With r2SCAN meta-GGA, we obtain for a single aluminum impurity atom in CoRu (space group Pmma, no. 51) a solution energy of Al relative to its pure element of -1.10 eV, a solution enthalpy ΔH_sol of Al at the solid solubility limit of 0.32 eV and a change in supercell volume due to one Al atom of 0.0 Å³. Calculations on a dilute Al solute in Ti6C5 (space group C2/m) with r2SCAN meta-GGA yield a solution energy of Al relative to its pure element of 1.44 eV, a solution enthalpy ΔH_sol of Al at the solid solubility limit of 1.81 eV and a change in supercell volume due to one Al atom of -0.8 Å³. With r2SCAN meta-GGA, we obtain for a dilute Al solute in alpha-WB (space group I41/amd) a solution energy of Al relative to its pure element of 0.43 eV, a solution enthalpy ΔH_sol of Al at the solid solubility limit of 0.64 eV and a change in supercell volume due to one Al atom of -1.4 Å³. Calculations on a single aluminum impurity atom in V₂C (space group Pbcn, no. 60) with DFT-LDA yield a solution energy of Al relative to its pure element of 1.05 eV, a solution enthalpy ΔH_sol of Al at the solid solubility limit of 1.83 eV and a change in supercell volume due to one Al atom of 0.9 Å³. With r2SCAN meta-GGA, we obtain for a single aluminum impurity atom in TiW₃ (space group Fm3̄m, no. 225) a solution energy of Al relative to its pure element of -0.58 eV, a solution enthalpy ΔH_sol of Al at the solid solubility limit of 0.60 eV and a change in supercell volume due to one Al atom of -0.1 Å³.